DFT results

We ran r2SCAN+rVV10 with HSE06 band edges on WSSe on GeSe and found that its conduction band offset Ec(top layer) − Ec(bottom layer) is -0.163 eV.
We ran r2SCAN+rVV10 with HSE06 band edges on a MoSe2/HfS3 heterobilayer and found that its conduction band offset Ec(top layer) − Ec(bottom layer) is 0.783 eV.